Computed values

low-density a-InGaZnO₄ (ρ = 5.53 g/cm³), O atom (bonded to 3 In and 1 Ga; 3.52 Å from the defect) at an O vacancy (charge 0; the missing O was bonded to 4 In; nearest metals In at 2.0 Å, In at 2.1 Å, In at 2.5 Å, In at 2.5 Å and Ga at 3.5 Å) by r2SCAN meta-GGA (remark: not checked against measurements; a learned potential made the glass; with the core hole its sign may differ) -> O 1s binding energy shift in the initial-state approximation, relative to the O mean in the pristine film 0.56 eV, initial-state O 1s core-level binding energy shift relative to the same atom in the defect-free structure -0.07 eV